Calculated properties

Compound, Symmetry, System, Theory, Remark, Result, experiment
ordered HfTe₁.₅S₁.₅, "Pm, No. 6", -, r2SCAN+D3(BJ)-ATM, doubtful: it includes the strain energy of another functional's geometry, formation energy -1.04 eV per atom, -
Hf₄Sn₂SiGeO₁₆, "Pmmm, No. 47", -, DFT (PBE), -, formation energy -2.58 eV per atom, -
HfSnO₄, "P4̄m2, No. 115", "Sn-site vanadium, substituted fraction x = 1/4", DFT (PBE), -, theoretical widest gap near the Fermi level 1.274 eV; theoretical gap between filled and empty levels 0.000 eV, -
CuPt-ordered GaP₀.₅As₀.₅, -, "(112̄0)-oriented surface, film thickness 7.8 Å", HSEsol, -, ionization energy 5.59 eV, -
PdGa₅, "I4/mcm, No. 140", "Pd-site In, substituted fraction x = 1/4", SevenNet-l3i5 (machine-learned potential), -, substitution energy 2.15 eV, -
NbNiSi, "F4̄3m, No. 216", "Nb-site Ta, substituted fraction x = 1/8", r2SCAN meta-GGA, doubtful, density of states within about 0.4 eV of the Fermi level 0.761 states/eV per atom, -
SnO₂, "P3̄m1, No. 164", "2D sheet, number of layers: 2", PBE+rVV10L, -, ionization energy 8.31 eV, SnO2 (P42/mnm): ionisation energy = 7.9 eV (valence band maximum relative to vacuum)
GaAlO₃, "R3̄, No. 148", "(0001)-oriented surface, film thickness 17.9 Å", DFT-LDA, -, ionization energy 6.95 eV, -
BaSc₂ZrO₆, "Pmc2₁, No. 26", -, MACE-MPA-0 (machine-learned potential), -, elastic Debye temperature 498.2 K, -
Ge2BiSb3Te4Se4, Cm, -, PW91, doubtful: it includes the strain energy of another functional's geometry, formation energy -0.09 eV per atom, -
C54 TiSi₂, "Fddd, No. 70", "(010)-oriented surface, film thickness 8.3 Å", PW91, -, work function 4.53 eV, TiSi2 (Fddd): work function = 3.95 eV
TaVO₅, "P2₁/m, No. 11", "(010)-oriented surface, film thickness 5.6 Å", r2SCAN meta-GGA, -, electron affinity 4.88 eV, -
In₅GaN₆, "P3m1, No. 156", "neutral missing N atom (site 2 of 6), 36-atom simulation cell", DFT (PBEsol), -, mean outward shift of the defect site's first shell of neighbours -0.084 Å; largest shift of a host atom 0.100 Å, -
PbSe, -, 2D sheet, LAK, doubtful, ionization energy 6.72 eV, -
WMoGeSi₃, "Amm2, No. 38", -, DFT-LDA, doubtful: it includes the strain energy of another functional's geometry, formation energy -0.39 eV per atom, -
Al2PSb, R3m, "(11-20) surface, 18.5 Å film", r2SCAN+D3(BJ), -, surface energy 0.76 J/m², -
ordered PtGe₀.₅Si₀.₅, "P2₁/m, No. 11", -, r2SCAN meta-GGA, -, density of states within about 0.4 eV of the Fermi level 0.239 states/eV per atom, -
ordered Hf₀.₅Zr₀.₅N, "P4/mmm, No. 123", "N-site B (next to 2 Hf and 4 Zr), substituted fraction x = 1/16", WC, doubtful: it includes the strain energy of another functional's geometry, substitution energy 2.67 eV, -
FeCoB, "Ima2, No. 46", -, PET-OMat-S (machine-learned potential), -, formation energy -0.29 eV per atom, -
ordered Mg₀.₂₅Zn₀.₇₅O, "Pm, No. 6", "Zn-site Ni (site 2 of 6), substituted fraction x = 1/12", DFT (PBEsol), -, substitution energy 2.43 eV, -
MgScAlO4, R3m, "Ge substituting for Al, under +0.5% of biaxial strain in the (0001) plane (on the ordered crystal's own axes), 1 in 4", PBE0, -, theoretical widest gap near the Fermi level 3.392 eV; theoretical gap between filled and empty levels 0.000 eV, -
GeSe2, -, "neutral Se-on-Ge antisite in a sheet, 36-atom cell, Se-rich", PET-MAD-S 1.6 (machine-learned potential), -, formation energy 1.79 eV, -
Zn₂CdS₃, "Cmc2₁, No. 36", "(100)-oriented surface, film thickness 11.9 Å", HSE06@PBE, -, theoretical band gap 3.27 eV, -
Sr₂CaO₃, "P3̄m1, No. 164", "O-site N (next to 3 Ca and 3 Sr), -2.4% (0001) biaxial strain ({111} of the parent cubic lattice), 1 out of 12 replaced", HSE06 hybrid DFT, -, theoretical widest gap near the Fermi level 2.820 eV; theoretical gap between filled and empty levels 0.000 eV; largest spin moment on one atom 0.601 μB, -